{"formula": "boron nitride (BN)", "sg": "P-6m2, hexagonal", "case": "neutral native nitrogen interstitial, 36 atoms/cell", "xc": "rev-vdW-DF2", "cell spin magnetic moment [μB]": 0.998, "largest local spin magnetic moment μ_spin [μB]": 0.143}
{"formula": "InGaSe2", "sg": "R3m", "case": "Te substituting for Se (next to 3 In), 1 in 14", "xc": "PET-MAD-S 1.6+D3(BJ) (machine-learned potential)", "ΔE_sub [eV]": 0.65}
{"formula": "InGaN2", "sg": "P3m1, trigonal", "case": "phosphorus-on-nitrogen substitution (site 3 of 6), substitution level 1/18", "xc": "DFT-LDA", "remark": "doubtful: it includes the strain energy of another functional's geometry", "ΔE_sub [eV]": 1.69}
{"formula": "AgCuAl2O4", "sg": "P-6m2", "case": "(11-20) surface, 7.3 Å film", "xc": "SevenNet-l3i5 (machine-learned potential)", "surface energy per unit area [J/m2]": 1.14}
{"formula": "Co2Ag2SiGe3", "sg": "Pm, monoclinic", "xc": "PET-OMat-S (machine-learned potential)", "incompressibility [GPa]": 97}
{"formula": "TaWMo2N4", "sg": "P2/m, monoclinic", "case": "neutral tungsten antisite on the molybdenum site (site 1 of 2), 32-atom cell, chemical potentials of the pure elements", "xc": "GGA-PBEsol", "ΔEf [eV]": 0.49}
{"formula": "calcite-type scandium borate", "sg": "R-3c, rhombohedral", "case": "tin-on-scandium substitution, doped with 25% tin", "xc": "GGA-PBEsol", "cell spin magnetic moment [μB]": 0.919, "largest local spin magnetic moment μ_spin [μB]": 0.345}
{"formula": "NaPtInPb", "sg": "F-43m", "case": "(110) surface, 4.9 Å film", "xc": "DFT-LDA", "density of electronic states g(E) within roughly 0.2 eV on either side of the Fermi level [states/eV per atom]": 0.415}
{"formula": "RuSbAs", "sg": "Pmn21, orthorhombic", "case": "neutral antimony antisite on the arsenic site, biaxial ε∥ = -1%, (010) plane in the ordered lattice's basis, cell size 24 atoms", "xc": "GGA-PBE", "avg. 1NN radial relaxation around the defect (+ outward, − inward) [Å]": 0.096, "maximum atomic displacement in the host lattice [Å]": 0.138}
{"formula": "ScNbS4", "sg": "P2/m, monoclinic", "case": "sheet, 2-layer-thick film", "xc": "rev-vdW-DF2", "workfunction [eV]": 6.27}
{"formula": "EuZn2PAs", "sg": "P3m1, trigonal", "case": "(11-20) facet, thickness t = 4.1 Å", "xc": "r2SCAN meta-GGA", "largest local spin magnetic moment μ_spin [μB]": 6.562}
{"formula": "bixbyite indium oxide", "sg": "Ia-3, cubic", "case": "neutral hydrogen in an interstitial position, O-rich limit, 40-atom supercell", "xc": "MACE-MPA-0+D3(BJ) (machine-learned potential)", "ΔEf [eV]": -0.10}
{"formula": "K4Mg4SbAs3", "sg": "I4mm", "xc": "HSE06 hybrid DFT", "remark": "doubtful: it includes the strain energy of another functional's geometry", "ΔE_mix vs. P4/nmm KMgAs and P4/nmm KMgSb [meV atom⁻¹]": 8.151}
{"formula": "InGaSeTe", "sg": "R3m, rhombohedral", "case": "neutral tellurium antisite on the indium site, (0001) biaxial strain ε = +1% (indexed on the ordered crystal's axes), 28 atoms per cell, elemental reference states", "xc": "PBE+D3(BJ)", "ΔEf [eV]": 1.80}
{"formula": "Na3Sn", "sg": "I4/mmm, tetragonal", "case": "(100) facet, thickness t = 9.6 Å", "xc": "r²SCAN+SOC", "density of electronic states g(E) within roughly 0.2 eV on either side of the Fermi level [states/eV per atom]": 0.536}
{"formula": "Be2GaTi3", "sg": "P-3m1, trigonal", "case": "neutral gallium antisite on the beryllium site, 36 atoms/cell", "xc": "GGA-PBEsol", "density of electronic states g(E) within roughly 0.4 eV on either side of the Fermi level [states/eV per atom]": 0.720}
{"formula": "W2Mo2S5Se3", "sg": "Cm, monoclinic", "case": "sheet, 2-layer-thick film", "xc": "r²SCAN+D3(BJ)", "remark": "doubtful", "ionization potential [eV]": 4.78}
{"formula": "MnAu4", "sg": "I4/m, tetragonal", "case": "(110) facet, thickness t = 13.6 Å", "xc": "GGA-PBEsol", "magnetization M [μB per atom]": 0.85}
{"formula": "YAgSb2", "sg": "P4/nmm, tetragonal", "case": "(100) facet, thickness t = 8.6 Å", "xc": "GGA-PBEsol", "computed Eg [eV]": 0.00}
{"formula": "Pb2HfTiO6", "sg": "Pmm2, orthorhombic", "case": "fluorine-on-oxygen substitution (site 5 of 5), doped with 8.33% fluorine", "xc": "GGA-PBEsol", "unit-cell parameter a [Å]": 4.060, "lattice constant b [Å]": 7.999, "lattice parameter c [Å]": 4.159, "d_avg (doped site to nearest atom) [Å]": 2.075, "relative variation of the volume per atom [%]": 0.526}
{"formula": "In3PAs2", "sg": "C2, monoclinic", "case": "(100) facet, thickness t = 6.3 Å", "xc": "DFT-LDA", "surface energy per unit area [J/m2]": 0.75}
{"formula": "HfZr2S6", "sg": "P-3m1, trigonal", "case": "neutral zirconium antisite on the hafnium site, 36-atom cell, chemical potentials of the pure elements", "xc": "GGA-PBE", "remark": "doubtful: it includes the strain energy of another functional's geometry", "ΔEf [eV]": -0.08}
{"formula": "RuFe2Ni", "sg": "P4/mmm, tetragonal", "case": "(110) facet, thickness t = 6.3 Å", "xc": "GGA-PBE", "density of electronic states g(E) within roughly 0.2 eV on either side of the Fermi level [states/eV per atom]": 1.584, "electron spin polarization in an energy window around EF [%]": -10.63, "largest local spin magnetic moment μ_spin [μB]": 2.970}
{"formula": "Sn2Si3CGe4", "sg": "Imm2, orthorhombic", "xc": "AM05", "density of electronic states g(E) within roughly 0.4 eV on either side of the Fermi level [states/eV per atom]": 0.134}